Q: What does r²SCAN+rVV10 give for amorphous Sn80Si12Al8 oxide (remark: a learned potential made the glass)?
A: The minimum thermal conductivity at 300 K (Cahill-Pohl model) is 1.0 W m-1 K-1, the Cahill minimum lattice thermal conductivity κ_min at high temperature is 1.1 W m-1 K-1, the longitudinal speed of sound is 5.33 km s⁻¹ and the transverse sound speed cT is 2.82 km s⁻¹.

Task: estimate the r²SCAN+rVV10 result for amorphous BNH (atomic ratio B:N:H = 67:9:24, 1.426 g/cc) (remark: a learned potential made the glass).
Answer: minimum thermal conductivity at 300 K (Cahill-Pohl model) 1.5 W m-1 K-1, Cahill minimum lattice thermal conductivity κ_min at high temperature 2.1 W m-1 K-1, longitudinal speed of sound 7.92 km s⁻¹ and transverse sound speed cT 4.89 km s⁻¹